{"compound": "HoIrIn", "space_group": "P6̄2m", "system": "(0001) surface plane, outermost layer Ir₂In₃, subsurface Ho₃Ir", "method": "DFT-r2SCAN", "WF [eV]": 4.2}